Simulation summary

Crystal & Case & Method & Remark & Intensity-weighted ⟨ν̃_harm⟩ [cm⁻¹] \\
\hline
α-cristobalite SiO2(101) with 4.9 single silanols per nm² & band of the Si-O stretch of OH bonded to Si (mixed with the motion of the slab's own bonds; bend of OH bonded to Si; 7 modes per cell) at the reacting site before the step Hf-O-H* + HfCl4 → Hf-O-HfCl3* + HCl (earlier: HfCl4 binds at O-H and loses Cl as HCl, then H2O replaces the grafted group's Cl with OH, releasing HCl (three times)), 1.6 nm² cell & rev-vdW-DF2 & such values missed their lab check in r2SCAN+rVV10 & 914 \\